{"compound": "unsupported (110) nanosheet comprising 6 cationic layers of t-HfO2 (P42/nmc)", "system": "(a, b, c) = (3.6, 3.6, 5.2) Å for indexing, 2:1 Cl-for-O exchange on both faces, 1 O replaced per face per 26 Å² cell", "method": "HSE06 on r2SCAN+rVV10 geometries", "remark": "not checked against measurements", "bulk energy difference ΔE, parent phase minus monoclinic (P21/c) phase [meV per cation]": 154.7}
{"compound": "slab model of the orthorhombic Pca21 Hf0.5Zr0.5O2 (001) surface (free-standing, 4 cation layers)", "system": "polar axis ∥ c, alternating Hf/Zr planes, relaxed in-plane cell, as-cut areas, clean, +/− faces from as-cut P", "method": "LDA on r2SCAN+rVV10 geometries", "remark": "not checked against measurements", "bulk energy difference ΔE, parent phase minus monoclinic (P21/c) phase [meV per cation]": 43.9}
{"compound": "unsupported (101) nanosheet comprising 8 cationic layers of t-ZrO2 (P42/nmc)", "system": "(a, b, c) = (3.6, 3.6, 5.2) Å for indexing, 2:1 F-for-O exchange on both faces, 4 O replaced per face per 45 Å² cell", "method": "r2SCAN+rVV10", "remark": "not checked against measurements", "bulk energy difference ΔE, parent phase minus monoclinic (P21/c) phase [meV per cation]": 60.9}